Crystal	Method	Length of the breaking Ti-C bond in the transition state [angstrom]	Modulus of the imaginary harmonic frequency of the transition structure on a rigid slab [cm⁻¹]	Transition-state net Bader charge of the adsorbate [e]	ZPE correction to the forward barrier [eV]
the reaction Ti(N(CH3)2)2(Cp)* → Ti(N(CH3)2)2* + (Cp)* on Si/Ti-terminated C54-TiSi2(131) (axes a < b < c)	rev-vdW-DF2	2.97	37	-1.11	-0.17